Simulation summary

CdTiBrCl5, sheet | AM05 (remark: doubtful: the cell and its end members may not have kept one structure) | energy of mixing from CdTiCl6 and CdTiBr6 as such sheets -1.497 meV/atom
CdTiBr<sub>3</sub>Cl<sub>3</sub>, two-dimensional (2D) nanosheet | AM05 (remark: doubtful: the cell and its end members may not have kept one structure) | energy of mixing from CdTiCl6 and CdTiBr6 as such sheets -3.502 meV/atom